| Formula | Space group | System | Theory | Remark | Result |
|---|---|---|---|---|---|
| a-In–Ga–Zn–O with cation ratio In:Ga:Zn = 1:4:1 | - | O atom (bonded to 2 In and 1 Ga; 2.89 Å from the defect) at an O vacancy (charge 0; the missing O was bonded to 3 Ga; nearest metals Ga at 1.4 Å, Ga at 1.7 Å, Ga at 2.4 Å, Ga at 3.5 Å and In at 3.6 Å) | DFT (r2SCAN) | such values missed their lab check; a learned potential made the glass | ¹⁷O QCC (C_Q) 5.71 MHz; asymmetry η_Q of the quadrupole coupling tensor 0.49 |
| gallium zinc oxide (amorphous, 1 Ga per 5 Zn) | - | Ga atom (with a share of the trapped electrons; neighbours O at 1.88, 1.88 and 1.95 Å; nearest metal Ga at 2.50 Å; 1.79 Å from the defect) at an O vacancy with one H 2.3 Å away (charge -1; as H on metal; the missing O was bonded to 2 Ga and 1 Zn; the metals nearest to the vacant site are Ga at 1.6 Å, Ga at 1.8 Å, Zn at 2.5 Å, Zn at 2.9 Å and Zn at 3.3 Å) | DFT (r2SCAN) | a learned potential made the glass; metals trap two of the electrons, and in HSE06 such forms are almost never as stable as charge +1 | Δn_s in the atomic sphere relative to the same atom without the defect 0.09 |
| hafnon (hafnium silicate) | - | F_O–F_O pair, charge +1, spin 1/2, about C2 symmetry, nucleus: Hf with 8 O at 2.11 to 2.31 Å, 5.52 Å from the atom with the most spin, mean of 2 alike | r²SCAN on HSE06 geometries | this charge is never the stable one | Voronoi spin population of the atom 0.001 electrons |
| β-silicon nitride | - | Ge_Si–C_Si pair, minimum-energy configuration at every charge state | DD-r²SCAN | not checked against measurements | lowest principal value of the defect elastic dipole, q = -2, Fermi energy at the valence-band maximum (expansion positive) -1.7 eV; intermediate principal component of the defect elastic dipole in charge state -2, Fermi energy at the valence-band maximum, positive for a defect that expands the host -0.5 eV; most positive principal value of the elastic dipole tensor for charge state -2, Fermi level pinned at the VBM (positive for an expansive defect) 14.9 eV |
| reaction HCOOH* + Br* → HCOO* + HBr* on the W(110) surface | - | - | r²SCAN+rVV10//rev-vdW-DF2 | the same calculation in rev-vdW-DF2 missed its lab check | activation energy E_a (reference: reactants adsorbed separately) 1.59 eV |
| indium gallium oxide (amorphous, 1 In per 1 Ga) | - | In atom (neighbours O at 2.07, 2.13, 2.14, 2.18, 2.22 and 2.45 Å; nearest metal Ga at 2.99 Å), defect-free quenched configuration #7 | DFT (r2SCAN) | not checked against measurements; a learned potential made the glass | initial-state In 1s core-level binding energy shift relative to the In average in the defect-free film -0.18 eV |
| amorphous In-Zn oxide (In:Zn = 2:1) | - | Zn atom (bonded to 4 O; 3.98 Å from the defect) at interstitial H (charge +1; as a hydroxyl; nearest metals In at 2.6 Å, In at 2.7 Å, In at 3.0 Å, In at 3.1 Å and In at 3.1 Å) | HSE06 on r²SCAN geometries | such values missed their lab check; a learned potential made the glass; includes a lasting rearrangement of the glass | ⁶⁷Zn NMR quadrupolar coupling parameter C_Q 16.4 MHz |
| isolated Hf adatom on Pd(111) | - | - | DFT-PBEsol | the same calculation in r2SCAN+rVV10 missed its lab check on metal adatoms | E_ad, free-atom reference (negative for exothermic adsorption) -8.259 eV |
| the first intermediate in the aqueous cleavage of the Si-N bond of Si(OSi(OH)3)(OH)2-NHSiH3 (a cluster model of nitride with silica on it) by OH⁻ with N(CH3)4⁺ | - | 3 further explicit waters, etchant at 1 mol/L, its parts already together, associative path; at this point: adduct | ωB97M-V/SMD//B3LYP-D4 | - | bond order (Wiberg) of the Si–N linkage to the departing fragment 0.68; net atomic charge of the silicon centre from intrinsic atomic orbitals 1.82 e; intrinsic atomic orbital (IAO) charge of the departing nitrogen -1.16 e |
| w-aluminum nitride | - | Y_Al–C_N pair, minimum-energy configuration at every charge state | DD-r²SCAN | not checked against measurements | V_rel (q = 0) 15.5 Å3; dE_f/dε for biaxial strain in the (001) plane, tension positive, q = 0 -437 meV/%; strain derivative of the defect formation energy under uniaxial tension along [100], charge state 0 -156 meV/% |
| Ni at the Cu(111)/Ta₂N(0001) coincidence interface (trigonal Ta₂N, Ta-terminated) | - | interfacial solute density of one atom per 0.72 nm², 13:9 surface cells in coincidence at 13.9°, Ta₂N side strained by -1.2% and -1.2% | RPBE | not checked against measurements; an idealized interface, with no sites tried inside the Ta2N | minimum segregation energy over all sites, relative to a substitutional site in bulk Cu (negative if bound) -0.23 eV |
| dimolybdenum carbide (Mo₂C) | Pbcn, orthorhombic | solute Mg atoms, Δμ_i ≤ 0 and vacancy E_f ≥ 0 as the only bounds on the rich limits, no limits from other compounds | PBEsol on r²SCAN geometries | not checked against measurements | activation energy for interstitial diffusion at equilibrium under Mo-rich conditions, referenced to the most stable site 5.70 eV; activation energy for interstitial diffusion at equilibrium under C-rich conditions, referenced to the most stable site 6.01 eV |
| the gas-phase dissociation CuCp(C2H4) → CuCp + C2H4 | - | - | CCSD(T)//ωB97X-D3(BJ) | not checked against measurements | bond cleavage energy at 0 K 1.93 eV |
| isolated Co adatom on Mo(211) | - | - | RPBE | the same calculation in r2SCAN+rVV10 missed its lab check on barriers; functionals disagree on its spin | ΔE_hop, easy direction 0.463 eV; E_a for hopping along the second-fastest diffusion direction 1.317 eV; exchange diffusion barrier with a surface atom 1.344 eV |
| gallium zinc oxide (amorphous, 2 Ga per 1 Zn) | - | O atom (bonded to 1 Ga and 3 Zn; to 2 Ga and 3 Zn without the defect; 2.38 Å from the defect) at an O vacancy holding one H (charge -1; as H on metal; the missing O was bonded to 2 Ga and 2 Zn; nearest metals Ga at 1.6 Å, Ga at 2.1 Å, Zn at 2.4 Å, Zn at 3.3 Å and Zn at 3.4 Å) | LAK on r²SCAN geometries | such values missed their lab check; a learned potential made the glass; metals trap two of the electrons; includes a lasting rearrangement of the glass | ¹⁷O QCC (C_Q) -1.58 MHz |
| indium gallium oxide (amorphous, 2 In per 1 Ga) | - | O atom (neighbours Ga at 1.86 Å (which has 3 O), In at 2.06 Å (5 O), In at 2.11 Å (5 O); 2.39 Å from the defect) at an O vacancy (charge 0; the missing O was bonded to 2 In and 1 Ga; nearest metals Ga at 1.6 Å, In at 1.9 Å, In at 2.6 Å, Ga at 3.1 Å and In at 3.6 Å) | LAK ΔSCF on r²SCAN geometries | not checked against measurements; a learned potential made the glass | O 1s XPS binding energy shift vs. the mean over O atoms in the defect-free film -0.29 eV |
| H_i in amorphous InGaZnO₄ with a low mass density of 4.75 g/cm³ | - | realization no. 4 of the 168-atom cell | r²SCAN + transition-state theory | a learned potential made the glass; the activation energy is too high, to judge by measurements | lg(D / cm² s⁻¹) at 100 °C for q = +1 -15.8; lg(D / cm² s⁻¹) at 200 °C for q = +1 -12.8; lg(D / cm² s⁻¹) at 300 °C for q = +1 -10.9; lg(D / cm² s⁻¹) at 400 °C for q = +1 -9.5 |
| O-vacancy defect with NH added, near the a-Al₂O₃/a-InGaZnO₄ heterointerface | - | 0.2 Å into the a-InGaZnO₄ from interface 1 | TASK | one site in one model; a metastable level in HSE06; the glass itself may hold the carrier; the passivant doesn't stay bonded at the defect; includes a wider rearrangement of the stack; an unsure charge correction; the same calculation in HSE06 missed its lab check | (+5/+4) charge transition level above the a-InGaZnO₄ VBM 0.81 eV |
| α-cristobalite SiO₂(101) with single silanols (one OH per surface Si) at 4.9 per nm² | - | reaction O-H* + CrO2Cl2 → O-CrO2Cl* + HCl (first ligand exchange), cell cross-section 1.63 nm² parallel to the surface | r²SCAN+rVV10 | not checked against measurements | energy of adsorption before reaction, with negative values for bound states -0.44 eV; overall reaction energy, from separated reactants to separated products -0.04 eV; ΔE_rxn from the separated reactants to the adsorbed products, prior to desorption -0.25 eV; desorption energy E_des (gaseous product) 0.21 eV |
| bare Pt(111) | - | surface Pt atom (bonded to 9 Pt, and to Hf of the adsorbate; 0.1 Å above the adsorbate-free surface's top heavy atom) beside intact adsorbed HfCl4, coverage 0.94 per nm² | RPBE ΔSCF on r²SCAN+rVV10 geometries | its lab check passed, but had no case like this | Pt 4f7/2 BE (vs. E_F, one-point calibration to experiment) 71.37 eV; E_B(Pt 4f7/2) − E_B(substrate Pt 4f7/2) 0.31 eV |
| GaAlAs2 (P-4m2) with Si on 6.25% of the As sites (1.4×10²¹ cm⁻³) | - | ordered alloy, periodic array of neutral dopants, at the undoped r2SCAN lattice, no spin-orbit coupling | LAK on r²SCAN geometries | the same calculation in HSE06 missed its lab check | calculated ΔE_g on doping (host-like band edges) -0.097 eV |
| layered hexagonal ZnS doped with 4.17 cat% Mg, held flat | - | stress-free, Zn₄₆Mg₂S₄₈ SQS supercell, one configuration | DFT (r2SCAN) | not checked against measurements | cell parameter a 3.945 angstrom; lattice constant c 5.964 angstrom |
| SiO₂ layer on the (110) surface of silicon | - | interstitial H (charge +1; 0.1 Å into the amorphous SiO2 from the interface; nearest its centre are H at 0.0 Å, Si at 1.5 Å and O at 2.4 Å) in a stack | PBEsol on HSE06 geometries | atoms' shifts narrowly missed their lab check; one small model of the interface; atoms move off their sites | initial-state Si 2p binding energy shift due to the defect, for a single atom 1.5 Å from the defect centre 0.71 eV; initial-state ΔBE(O 1s) due to the defect (single atom, lower ΔBE of 2 site types 2.4 Å from defect center) 0.31 eV; defect-induced initial-state O 1s binding-energy shift for one atom 2.4 Å from the defect center (higher-valued of 2 site types at that distance) 2.49 eV; initial-state O 1s binding energy shift due to the defect, for a single atom 2.6 Å from the defect centre 0.31 eV; initial-state Si 2p binding energy shift due to the defect, for a single atom 2.7 Å from the defect centre 0.29 eV; initial-state O 1s binding energy shift due to the defect, for a single atom 2.8 Å from the defect centre 0.96 eV |
| indium zinc oxide (amorphous, 1 In per 3 Zn) | - | O atom (neighbours Zn at 1.92 Å (which has 4 O), Zn at 1.98 Å (4 O), In at 2.05 Å (6 O), In at 2.10 Å (5 O)), pristine, quenched model 5, 1 eV broadening, energies calibrated against the measured ZnO peak | r²SCAN with half a core hole | such values missed their lab check; a learned potential made the glass | E_onset (O K-edge, σ = 0.25 Mb) 531.79 eV; intensity-weighted mean energy of the O K-edge absorption (528–548 eV) 539.19 eV; photon energy of the 1st of 4 absorption maxima at the oxygen K edge 533.8 eV; energy of the 2nd of 4 maxima in the oxygen K-edge X-ray absorption spectrum 535.8 eV; O K-edge absorption peak energy (3rd of 4 peaks) 540.0 eV; oxygen K-edge absorption peak energy (4th of 4 peaks) 546.1 eV |